DFT results

Formula & Symmetry & Theory & low-frequency dielectric constant \\
\hline
CsTlWO4 & P-1, No. 2 & r²SCAN & 12.1 \\
Na3CaW4O7N5 & P1 & r²SCAN & 50.7 \\